First-principles data

CdRu3Nb2 in P4/mmm | r²SCAN | ρ: 10.32 g/cm^3 | energy above the convex hull of competing phases: -13 meV atom⁻¹ | energy of cohesion: 5.73 eV per atom | density of states at the Fermi energy: 0.23 per eV per atom
Sn2CaBa2N2 in P21/m | r²SCAN | ρ: 5.09 g/cm^3 | energy above the convex hull of competing phases: 124 meV atom⁻¹ | energy of cohesion: 3.85 eV per atom | density of states at the Fermi energy: 0.16 per eV per atom
Li12Mg6Al in R-3 | r²SCAN+rVV10 | ρ: 1.08 g/cm^3 | energy above the convex hull of competing phases: 39 meV atom⁻¹ | energy of cohesion: 1.81 eV per atom | density of states at the Fermi energy: 0.35 per eV per atom
AlPtHf in P-62m | r²SCAN | ρ: 12.80 g/cm^3 | energy above the convex hull of competing phases: 7 meV atom⁻¹ | energy of cohesion: 6.35 eV per atom | density of states at the Fermi energy: 0.65 per eV per atom
CoTaGe in Pnma | r²SCAN | ρ: 12.56 g/cm^3 | energy above the convex hull of competing phases: 111 meV atom⁻¹ | energy of cohesion: 5.88 eV per atom | density of states at the Fermi energy: 0.22 per eV per atom
Cs2N2Cl in C2/m | vdW-DF3-opt2 | ρ: 3.51 g/cm^3 | energy above the convex hull of competing phases: 34 meV atom⁻¹ | density of states at the Fermi energy: 0.54 per eV per atom
MgNd2Sb4 in P-4m2 | r²SCAN+rVV10 | ρ: 6.46 g/cm^3 | energy above the convex hull of competing phases: 27 meV atom⁻¹ | density of states at the Fermi energy: 0.25 per eV per atom
La3NS3 in Pnma | r²SCAN | ρ: 5.14 g/cm^3 | energy above the convex hull of competing phases: -24 meV atom⁻¹ | energy of cohesion: 5.97 eV per atom
MgSbF5 in P-1 | r²SCAN+rVV10 | ρ: 4.14 g/cm^3 | energy of cohesion: 4.31 eV per atom
Ca2Cu2Sn3 in Cmcm | r²SCAN | ρ: 5.79 g/cm^3 | energy above the convex hull of competing phases: 42 meV atom⁻¹ | energy of cohesion: 3.52 eV per atom | density of states at the Fermi energy: 0.35 per eV per atom
Cd3Se2S in Cc | r²SCAN+rVV10 | ρ: 5.36 g/cm^3 | energy above the convex hull of competing phases: 3 meV atom⁻¹ | energy of cohesion: 2.82 eV per atom
In3BiS6 in Pnma | r²SCAN+rVV10 | ρ: 5.45 g/cm^3 | energy above the convex hull of competing phases: 72 meV atom⁻¹ | energy of cohesion: 3.50 eV per atom
CuGeAsS in R3m | r²SCAN | ρ: 5.03 g/cm^3 | energy above the convex hull of competing phases: -18 meV atom⁻¹ | energy of cohesion: 3.65 eV per atom
ZnGeO3 ilmenite | r²SCAN | ρ: 6.24 g/cm^3 | energy above the convex hull of competing phases: 16 meV atom⁻¹ | energy of cohesion: 4.50 eV per atom
MnY6Te2 in P-62m | r²SCAN | ρ: 5.58 g/cm^3 | energy above the convex hull of competing phases: 7 meV atom⁻¹ | energy of cohesion: 4.32 eV per atom | density of states at the Fermi energy: 0.55 per eV per atom
CdIn2GeSb4 in I-42m | r²SCAN+rVV10 | ρ: 5.69 g/cm^3 | energy above the convex hull of competing phases: 34 meV atom⁻¹ | energy of cohesion: 2.82 eV per atom
IrBa2Li in R3m | r²SCAN+rVV10 | ρ: 5.68 g/cm^3 | energy above the convex hull of competing phases: 81 meV atom⁻¹ | energy of cohesion: 3.53 eV per atom | density of states at the Fermi energy: 0.39 per eV per atom
ordered Mg0.25Cd0.5Zn0.25Te in I-4 | r²SCAN | ρ: 5.17 g/cm^3 | energy above the convex hull of competing phases: 8 meV atom⁻¹ | energy of cohesion: 2.48 eV per atom
GaSb3Se6 in P21/m | r²SCAN+rVV10 | ρ: 5.51 g/cm^3 | energy above the convex hull of competing phases: 36 meV atom⁻¹ | energy of cohesion: 3.12 eV per atom
CdAg6Li in C2/m | r²SCAN | ρ: 9.21 g/cm^3 | energy above the convex hull of competing phases: 2 meV atom⁻¹ | energy of cohesion: 2.57 eV per atom | density of states at the Fermi energy: 0.27 per eV per atom
SnTb5Te5 in Cm | r²SCAN+rVV10 | ρ: 7.37 g/cm^3 | energy above the convex hull of competing phases: 39 meV atom⁻¹ | density of states at the Fermi energy: 0.23 per eV per atom
SnCdCs2Te4 in I-42m | r²SCAN+rVV10 | ρ: 5.39 g/cm^3 | energy above the convex hull of competing phases: -26 meV atom⁻¹ | energy of cohesion: 2.87 eV per atom
Bi2Pb2Ba in R-3m | r²SCAN | ρ: 8.28 g/cm^3 | energy above the convex hull of competing phases: -23 meV atom⁻¹ | energy of cohesion: 2.94 eV per atom | density of states at the Fermi energy: 0.04 per eV per atom
Ho2Ir2Al in Immm | r²SCAN | ρ: 12.45 g/cm^3 | energy above the convex hull of competing phases: -24 meV atom⁻¹ | density of states at the Fermi energy: 0.43 per eV per atom